When FeCoCa2O6 (space group P2_1/c, No. 14) is calculated with r2SCAN+U, the mean atomic volume is 10.7 Å³/atom. We ran r2SCAN0 on ScKCs2F6 (space group Fm-3m, No. 225) and found that its mean atomic volume is 19.1 Å³/atom. When V2Sc2O7 (space group Fd-3m, No. 227) is calculated with r2SCAN+U, the mean atomic volume is 10.3 Å³/atom. When Ir5NiSi4 (space group P3m1, No. 156) is calculated with r²SCAN, the mean atomic volume is 13.8 Å³/atom.